Computed values

Within SOGGA, neutral V_{Mg} (next to 1 Hf, 5 Mg and 8 Ni) in Mg₃HfNi₄ [#123] (32-atom simulation cell, with respect to the elemental phases) (remark: doubtful: it includes the strain energy of another functional's geometry) is found to have an E_form of 2.48 eV.
A film, in (001) orientation, of YZn₃ (t ≈ 10 Å, outermost Zn atoms replaced with Cd) was studied in HSE06 hybrid DFT, where its calculated band-gap energy equals 0.00 eV.
Within HSE06 hybrid DFT, ThCuAsO [#129] is found to have an average DOS within approximately ±0.2 eV of the Fermi level of 0.018 states/eV per atom.
Within r2SCAN meta-GGA, Co_{Si} (next to 2 Si and 6 Zr) in zirconium disilicide [#15] (1-in-20 replacement) is found to have an average DOS within approximately ±0.4 eV of the Fermi level of 0.254 states/eV per atom, a DOS spin polarization near E_F of -11.02 %, a net μ_spin per cell of 1.777 Bohr magnetons and a maximum site-projected spin moment of 1.647 Bohr magnetons.
Within r2SCAN meta-GGA, a HfTa₂Ge₂(100) slab [#127] (film 10.4 angstroms in thickness) is found to have a work function Φ of 4.40 eV.
an In₂BSb₃(100) slab [#119] (film 4.2 angstroms in thickness) was studied in r2SCAN meta-GGA, where its E_vac − E_CBM equals 4.10 eV.
ZnCr₂SnO₆ [#146] was studied in PBEsol+DMFT, where its long-time d-shell moment in the paramagnet (maximum over sites) equals 2.933 Bohr magnetons and its largest instantaneous d-shell moment m_inst equals 3.065 Bohr magnetons.
Within r2SCAN meta-GGA, La₂MnRh₄B₄ [#12] is found to have a ρ_calc of 8.385 g/cm3, an average distance from each atom to its closest neighbor of 2.303 Å, a unit-cell parameter a of 5.457 Å, a unit-cell edge length b of 11.37 Å, a c-axis lattice parameter of 5.692 Å and a lattice parameter β (conventional cell) of 117.9 deg.
Neutral V_{Hf} in Hf₂GeAs₃ [#115] (cell size N_atoms = 24) was studied in r2SCAN meta-GGA, where its average displacement of first-nearest-neighbor atoms away from the defect site equals -0.009 Å and its maximum displacement of a host atom from its unrelaxed position equals 0.172 Å.
a NaReF₆(001) slab [#225] (film 4.2 angstroms in thickness) was studied in DFT (PBEsol), where its average DOS within approximately ±0.2 eV of the Fermi level equals 0.805 states/eV per atom, its DOS spin polarization near E_F equals 100 % and its maximum site-projected spin moment equals 1.043 Bohr magnetons.
Within r2SCAN meta-GGA, neutral V_{S} (site 4 of 8) in NbW₂SnS₈ [#156] (cell size N_atoms = 36) is found to have an average DOS within approximately ±0.4 eV of the Fermi level of 0.143 states/eV per atom.
Tl_{In} in In₂MnTeO₈ [#65] (Tl doping level: 12.5%) was studied in PBEsol+DMFT, where its long-time d-shell moment in the paramagnet (maximum over sites) equals 2.999 Bohr magnetons and its largest instantaneous d-shell moment m_inst equals 3.192 Bohr magnetons.
HfZr₂SiC₄ [#156] was studied in HSE06 hybrid DFT, where its calculated maximum bandgap in the neighbourhood of the Fermi energy equals 1.425 eV and its calculated E_LUMO − E_HOMO equals 1.425 eV.
Sb substituting for Te (site 1 of 3) in a sheet of Pt4S2Se3Te3 (1 in 6) was studied in r2SCAN+D3(BJ)-ATM (remark: doubtful), where its work function Φ equals 4.59 eV.
a Mg₄PtSi₂(11-20) slab [#166] (film 8.8 angstroms in thickness) was studied in HSE06 hybrid DFT (remark: doubtful: it includes the strain energy of another functional's geometry), where its surface energy σ equals 0.93 J/m2.
The (110) surface of YNb2Ru3 [P4/mmm] (8.9 Å film) was studied in r2SCAN meta-GGA, where its average DOS within approximately ±0.2 eV of the Fermi level equals 0.723 states/eV per atom.
Nb substituting for Zr in HfZrAsP [P63mc] (1 in 8) was studied in r2SCAN meta-GGA, where its average DOS within approximately ±0.4 eV of the Fermi level equals 0.270 states/eV per atom.
NiPtSi₄ [#123] was studied in r2SCAN meta-GGA, where its cell volume per atom equals 14.5 Å3/atom.
A neutral O vacancy in Ra2ScPtO6 [Fm-3m] (40-atom cell) was studied in r2SCAN meta-GGA, where its average displacement of first-nearest-neighbor atoms away from the defect site equals 0.131 Å and its maximum displacement of a host atom from its unrelaxed position equals 0.198 Å.
Neutral Co_{Te} in CoTeBr [#12] (cell size N_atoms = 36) was studied in r2SCAN+rVV10 (remark: doubtful), where its average displacement of first-nearest-neighbor atoms away from the defect site equals -0.100 Å and its maximum displacement of a host atom from its unrelaxed position equals 0.155 Å.
Within DFT (PBEsol), a CsCl-type neptunium monoarsenide(110) slab (film 9.7 angstroms in thickness) is found to have a net magnetization of 1.98 μ_B/atom.
Within r2SCAN meta-GGA, a Ta₆Ru₅Rh(100) slab [#12] (film 6.2 angstroms in thickness) is found to have an average distance from each atom to its closest neighbor of 2.656 Å, a film thickness (nucleus to nucleus) of 4.233 Å and a minimum atomic pair distance r_min of 2.605 Å.
Within r2SCAN+rVV10, a Fe₃Pt₄Ni₂(100) slab [#12] (film 15.7 angstroms in thickness) is found to have a work function Φ of 4.59 eV.
BaZn3Ga [I4mm] was studied in DFT (PBEsol), where its lowest zone-centre optic mode frequency (negative when imaginary) equals 60.06 cm^-1.
A film, in (100) orientation, of Mg₂LaZn₂ (ca. 9 Å thick, in the ordered crystal's own setting, outermost La sites occupied by Ce) was studied in LDA+SOC, where its work function Φ equals 3.61 eV.
Within r2SCAN meta-GGA, Ta_{Ni} in L12 Ni₃Fe [#221] (1-in-24 replacement) is found to have an average DOS within approximately ±0.4 eV of the Fermi level of 0.654 states/eV per atom, a DOS spin polarization near E_F of -57.87 % and a maximum site-projected spin moment of 3.204 Bohr magnetons.
The (10-10) surface of MgCd2Se3 [P-3m1] (3.4 Å film) was studied in r2SCAN meta-GGA, where its calculated lowest direct bandgap equals 1.253 eV.
TaV₇Cr₂Mn₂ [#107] was studied in PET-OMat-S (machine-learned potential), where its bulk modulus B_0 equals 201 GPa.
Within DFT-LDA, Pt₃SSe₂Te₃ [#8] is found to have an average DOS within approximately ±0.4 eV of the Fermi level of 0.332 states/eV per atom.
N substituting for O in CaZrTeO6 [P312] (1 in 18) was studied in DFT (PBEsol), where its ΔE_sub equals 5.02 eV.
When Zn3P2 (P42/nmc) is measured, the band gap is 1.5 eV (300 K, direct). Within RS-DDH+SOC, tetragonal trizinc diphosphide is found to have a calculated maximum bandgap in the neighbourhood of the Fermi energy of 0.929 eV and a calculated E_LUMO − E_HOMO of 0.929 eV.
Within mBJ, LuSc₃H₄O₄Se₄ [#8] is found to have an average electron effective mass of 1.16 m0.